Simulation summary

KLaF4 (No. 123) | r²SCAN | high-frequency dielectric constant ε∞: 2.22 | frequency of the lowest-lying optical mode: 121 cm-1 | highest vibrational frequency: 412 cm-1
TlNi2Se3 (R-3m) | r²SCAN | high-frequency dielectric constant ε∞: 21.78
K2Be2TeS4 (No. 12) | r²SCAN | high-frequency dielectric constant ε∞: 5.23
Tc5ZnGa3Si6 (P-1) | r²SCAN | high-frequency dielectric constant ε∞: 20.09 | lowest zone-centre optical mode frequency: 116 cm-1 | frequency of the highest optical mode at the Γ point (LO–TO splitting included): 479 cm-1